HSE06 run on 4H-CSi in P63mc, vanadium atom occupying a Si lattice site complexed with a Ge atom occupying a Si lattice site, 4H polytype, charge 0, spin 1/2, on the hexagonal site of Si and the quasi-cubic site of Si, about Cs symmetry, nucleus: Si with 4 C at 1.87 to 1.89 Å, 3.05 Å from the atom with the most spin, mean of 2 alike (remark: the isotropic part lacks core polarization) finished: isotropic ²⁹Si hyperfine parameter A_iso = -27.3 MHz, ²⁹Si dipolar hyperfine coupling T (A∥ = a_iso + 2T) = -1.64 MHz